First-principles data

We ran r2SCAN+rVV10 on the (100) surface plane of ordered Sr0.5Ca0.5I2 (P2/m) and found that its ionization potential is 7.0 eV.
We ran r2SCAN+rVV10 on CaAs (P-62m) and found that its bulk modulus B is 52 GPa.